Compound & Space group & System & Method & Density of states N(E) averaged over approximately E_F ± 0.4 eV [states/eV per atom] \\
\hline
cubic barium ytterbium rhenium oxide (Ba2YbReO6) & Fm-3m, cubic & neutral missing O atom (v_O), supercell size: 40 atoms & PBEsol & 0.908 \\
tetragonal ruthenium niobium oxide (RuNbO4) & P-421m, tetragonal & - & HSE06 & 0.256 \\
ScPdSi & P31m & neutral Sc interstitial, 27-atom cell & BEEF-vdW & 0.466 \\
tetragonal copper vanadium selenide (Cu2VSe4) & P-42m, tetragonal & - & r2SCAN & 0.635 \\